{"formula": "NiSi(010) (clean surface, Pnma indexing, b = shortest axis)", "case": "surface Ni atom (bonded to 4 Si, and to F of the adsorbate; 0.1 Å above the adsorbate-free surface's top heavy atom) beside intact adsorbed SF4, at a coverage of 0.89/nm²", "xc": "PBEsol ΔSCF on r²SCAN+rVV10 geometries", "remark": "its lab check passed, but had no case like this; the thin slab distorts; the surface is metastable, as it has a lower form; at best metastable, as a reacted form is lower", "core-level Ni 2p3/2 binding-energy shift (relative to the substrate's own line) [eV]": -0.91}
{"formula": "clean Ni(111)", "case": "surface Ni atom (bonded to 9 Ni, and to Co of the adsorbate; 0.1 Å below the adsorbate-free surface's top heavy atom) beside the adsorbed product of the step CoCp(CO)2 → Co(C5H5)(CO)* + CO*, at a coverage of 1.20/nm²", "xc": "RPBE ΔSCF on r²SCAN+rVV10 geometries", "remark": "its lab check passed, but had no case like this; the product may have lower forms; about the mean of a spin-split line", "core-level Ni 2p3/2 binding-energy shift (relative to the substrate's own line) [eV]": 0.01}